Compound	Space group	System	Method	Remark	Result
wurtzite GaN	P63mc	Sb on N's site, charge +1, spin 1/2, about C1 symmetry, nucleus: Ga with 3 N at 1.89 to 1.91 Å and 1 Sb at 2.48 Å, 2.48 Å from the atom with the most spin	HSE06 hybrid DFT	the isotropic part lacks core polarization	principal ⁶⁹Ga hyperfine value (smallest in size) 24.6 MHz; principal ⁶⁹Ga hyperfine value (middle in size) -108 MHz; principal ⁶⁹Ga hyperfine value (largest in size) -109 MHz
ZnO (wurtzite), Ca content 25% of cation sites	-	stress-free, one Zn₃₆Ca₁₂O₄₈ SQS, homogeneous ferroelectric reversal along the path through the layered-hexagonal nonpolar reference	r²SCAN+rVV10	-	mean travel of the anions relative to the cations 1.096 Å; effective charge of an anion over its travel -2.03 e
monoclinic hafnium oxide	-	Na atom occupying a Hf lattice site, N↑ − N↓ equivalent to 1 μB at q = -2 and 0 μB at q = -3	HSE06 hybrid DFT	one charge is never the lowest (negative U); such energies were too low in their lab check	vertical emission energy if radiative (electron capture at charge -2) 2.66 eV
gaseous CdH2	-	name: cadmium dihydride	ωB97M-V without VV10//ωB97X-D3(BJ)	not checked against measurements	mean static electronic polarizability 5.26 Å³
silicon (amorphous, hydrogenated, 10 at.% H, cell formula H₁₂Si₁₀₈)	-	reaction Si-Si + HF → Si-F + H-Si of one molecule with one Si-Si bond, at a 2.37 Å bond chosen as representative, where the Si under attack is bound to 4 Si and the departing Si to 4 Si, the latter's back bonds at 90°, 96° and 116° to the bond	transition-state theory on r²SCAN+rVV10	not checked against measurements; a learned potential made the glass; the highest of 2 saddles; no tunnelling or back reaction	log10 of the prefactor in s⁻¹ (including the zero-point term, 25 °C) 14.8; log10 of the rate constant in s⁻¹ (once the molecule is beside the bond, 400 °C) 11.3; log10 of the prefactor in s⁻¹ (including the zero-point term, 400 °C) 13.9; log10 of the rate constant in s⁻¹ (once the molecule is beside the bond, 900 °C) 12.2; log10 of the prefactor in s⁻¹ (including the zero-point term, 900 °C) 13.6
one N atom replacing one O atom in amorphous Ga-Zn oxide (Ga:Zn atomic ratio 1:5)	-	fourfold oxygen site, Zn–O bonds of 1.89, 1.94, 1.96 and 2.19 Å before substitution, ε_F at the CBM, ½N₂ and ½O₂ as references	DD-PBE0	a learned potential made the glass; not checked against measurements, and a related check on crystals missed; one site in one model	formation energy (charge +1) 5.81 eV; formation energy (charge -1) 3.13 eV
VO(OiPr)3 adsorbed on bare Cu(111)	-	coverage 0.67 per nm², intact	r²SCAN+rVV10	this method missed its lab check	adsorption energy (negative if bound) -1.80 eV
non-crystalline In–Ga–Zn oxide with [In]:[Ga]:[Zn] = 2:1:1	-	In atom (with a share of the trapped electrons; neighbours O at 2.11, 2.18, 2.20, 2.26 and 2.26 Å; nearest metal In at 2.87 Å; 1.86 Å from the defect) at an O vacancy (charge 0; the missing O was bonded to 3 In; nearest metals In at 1.7 Å, In at 1.9 Å, In at 2.3 Å, In at 3.1 Å and Ga at 3.3 Å)	r2SCAN meta-GGA	a learned potential made the glass	gain of s electrons in the atom's sphere (relative to the same atom without the defect) 0.05
non-crystalline In–Ga–Zn oxide with [In]:[Ga]:[Zn] = 4:1:1	-	O atom (bonded to 3 In at 2.05 to 2.11 Å), non-defective cell, melt-quench realization 1	r2SCAN meta-GGA	such values missed their lab check; a learned potential made the glass	quadrupole coupling C_Q of ¹⁷O 5.01 MHz; field-gradient asymmetry η 0.36
the gas-phase reaction WO2H2 → WO2H + H	-	-	ωB97M(2)//PBE0-D3(BJ)	not checked against measurements	bond dissociation enthalpy at 298 K 339.4 kJ/mol
amorphous InGaZnO4 of low density (5.24 g/cm³)	-	O atom (bonded to 1 In, 1 Ga and 1 Zn; 3.27 Å from the defect) at an O vacancy (charge +2; the missing O was bonded to 2 Ga and 1 Zn; nearest metals Ga at 2.2 Å, Zn at 2.3 Å, Ga at 2.6 Å, Zn at 3.0 Å and Ga at 3.3 Å)	r2SCAN meta-GGA	such values missed their lab check; a learned potential made the glass; the structure isn't a minimum in HSE06; includes a lasting rearrangement of the glass	quadrupole coupling C_Q of ¹⁷O 4.76 MHz; field-gradient asymmetry η 0.26
SOCl₂ on a Si(100)-(2×1) slab whose dimers each hold one OH and one H, with all OH on the same side of the row	-	molecularly adsorbed at 0.85 per nm²	r²SCAN+rVV10	at best metastable, as a reacted form is lower in r2SCAN+rVV10	shortest hydrogen bond (O-H···O, from the surface's H to the acceptor) 1.92 Å; largest change in S-Cl bond length on adsorption 0.012 Å; largest change in S-O bond length on adsorption 0.011 Å